Calculated properties

When a magnesium substitutional on scandium (MgSc) in Sc2RuNi [Fm-3m] (1 in 16) is calculated with r²SCAN+SOC, the substitution energy E_sub is 1.0 eV.

When a calcium substitutional on strontium (CaSr) in SrMg2Pd [Cmcm] (1 in 8) is calculated with r2SCAN, the substitution energy E_sub is 0.0 eV.

We ran HSE06 on a tin substitutional on titanium (SnTi) (site 3 of 4) in HfTi4C2N3 [R3m] (1 in 16) and found that its substitution energy E_sub is 6.7 eV.

We ran r²SCAN+rVV10 on Re substituting for Sr in SrSnO3 [Imma] (1 in 8) (remark: doubtful: it includes the strain energy of another functional's geometry) and found that its substitution energy E_sub is 9.6 eV.

We ran HSE06 on a nitrogen substitutional on arsenic (NAs) in B4PAsSb2 [Pmm2] (1 in 8) (remark: doubtful: it includes the strain energy of another functional's geometry) and found that its substitution energy E_sub is 2.2 eV.

We ran LDA on a bismuth substitutional on titanium (BiTi) in TiPdSi [Pnma] (1 in 8) (remark: doubtful: it includes the strain energy of another functional's geometry) and found that its substitution energy E_sub is 4.1 eV.

When a scandium substitutional on titanium (ScTi) in TiRu2Ni2Al3 [Cm] (1 in 4) is calculated with r2SCAN, the substitution energy E_sub is 0.2 eV.

We ran LDA on Zn substituting for Tl in YbPdTl [P31m] (1 in 9) (remark: doubtful: it includes the strain energy of another functional's geometry) and found that its substitution energy E_sub is 0.1 eV.